First-principles data

PET-OMat-S (machine-learned potential) gives KNaCu$_2$Se$_2$ in P$\bar{3}$m1, trigonal a bulk modulus K of 38 GPa.

GGA-PBEsol gives InAsO4 in C2221 (remark: doubtful: it relaxed to a cell whose proportions differ from the given one's by over 8%) a bulk modulus K of 14 GPa.

GGA-PBEsol predicts that CaPtAl in P$\bar{6}$2m, hexagonal has a bulk modulus K of 93 GPa.

GGA-PBEsol predicts that Al$_3$BAs$_3$Sb in P3m1, trigonal has a bulk modulus K of 70 GPa.

GGA-PBEsol predicts that LiSc2BiO6 in R3 has a bulk modulus K of 112 GPa.

GGA-PBEsol gives LaAuZnGa$_2$ in I$\bar{4}$m2, tetragonal a bulk modulus K of 94 GPa.

PET-OMAD-S (machine-learned potential) gives Pd$_3$Al in I4/mmm, tetragonal a bulk modulus K of 177 GPa.

GGA-PBEsol predicts that Sr$_2$ZnPBi in P2$_1$/m, monoclinic has a bulk modulus K of 34 GPa.